Task: estimate the r²SCAN result for MnFe₆Pt₂Ni (No. 99).
Answer: density of states within about 0.4 eV of the Fermi energy 0.687 states/eV per atom, spin polarization near the Fermi level -11.63 % and max. atomic spin moment m_s 3.158 μB

Task: estimate the BEEF-vdW result for ordered Ta₁.₅Nb₀.₅IrAl₃ (No. 156).
Answer: density of states within about 0.4 eV of the Fermi energy 0.550 states/eV per atom and E_mix (ref. Ta₂IrAl₃ and Nb₂IrAl₃, both P63/mmc) 0.754 meV per atom

Task: estimate the PBEsol result for Nb₆W (No. 12).
Answer: density of states within about 0.4 eV of the Fermi energy 1.204 states/eV per atom

Task: estimate the HSE06 result for an I dopant on a S site (IS) in Sc₄PSe₂S (No. 10) (1 in 4).
Answer: density of states within about 0.4 eV of the Fermi energy 0.375 states/eV per atom

Q: What does OFR2 give for Si₄C (No. 44)?
A: The density of states within about 0.4 eV of the Fermi energy is 0.065 states/eV per atom.

Task: estimate the HSE06 result for the neutral O vacancy (VO) (5-fold site) in Ba₂CuZnO₄ (No. 123) (32-atom cell).
Answer: density of states within about 0.4 eV of the Fermi energy 0.079 states/eV per atom

Task: estimate the PBEsol result for a neutral Pt vacancy (site 3 of 4) in La3Pt8Zn (Cm) (36-atom cell).
Answer: density of states within about 0.4 eV of the Fermi energy 0.474 states/eV per atom

Q: What does SCAN give for Sc₆SnPbS (No. 156)?
A: The density of states within about 0.4 eV of the Fermi energy is 1.048 states/eV per atom.